DFT results

We ran DFT-PBEsol on MgSnSe2 [P4/nmm] and found that its optical reflectance for 589 nm light is 50.71 %, its n at 589 nm is 3.879, its n at 193 nm is 1.810 and its Im(ñ) at 193 nm is 2.082.

When B8 BaO (-2.4% (11-20) biaxial strain) is calculated with G0W0+BSE, the optical reflectance for 589 nm light is 14.38 % and the n at 589 nm is 2.222. Experiment gives unstrained BaO (Fm-3m) a refractive index of 1.98 (at 589.3 nm, 293 K).

We ran DFT-r2SCAN on Pd<sub>7</sub>AuIn<sub>4</sub> [P-6m2, hexagonal] and found that its optical reflectance for 589 nm light is 60.83 %, its n at 589 nm is 1.542, its Im(ñ) at 589 nm is 3.048, its n at 193 nm is 1.507 and its Im(ñ) at 193 nm is 1.616.

When Ga<sub>4</sub>NP<sub>3</sub> [P3m1, trigonal] is calculated with DFT-r2SCAN, the optical reflectance for 589 nm light is 27.51 %, the n at 589 nm is 3.196, the Im(ñ) at 589 nm is 0.178, the n at 193 nm is 1.874 and the Im(ñ) at 193 nm is 2.775.

When cubic ZnO<sub>2</sub> (ε = +3% along [110], all other strain components zero) is calculated with DFT-r2SCAN, the optical reflectance for 589 nm light is 11.19 %, the n at 589 nm is 2.005, the Im(ñ) at 589 nm is 0.000, the n at 193 nm is 2.489 and the Im(ñ) at 193 nm is 0.392.

We ran DFT-PBEsol on Mg<sub>4</sub>PtPd<sub>2</sub>Ag [R-3m, rhombohedral] and found that its optical reflectance for 589 nm light is 66.72 %, its n at 589 nm is 1.265, its Im(ñ) at 589 nm is 3.174 and its Im(ñ) at 193 nm is 1.248.

When PdZrF<sub>6</sub> [R-3, rhombohedral] is calculated with DFT-r2SCAN, the optical reflectance for 589 nm light is 2.680 %, the n at 589 nm is 1.391, the Im(ñ) at 589 nm is 0.009, the n at 193 nm is 1.345 and the Im(ñ) at 193 nm is 0.241.

We ran rMS-RPBEl on La<sub>4</sub>NbZrO<sub>10</sub> [Amm2, orthorhombic] and found that its optical reflectance for 589 nm light is 9.182 %, its n at 589 nm is 1.858, its Im(ñ) at 589 nm is 0.124, its n at 193 nm is 2.245 and its Im(ñ) at 193 nm is 1.071.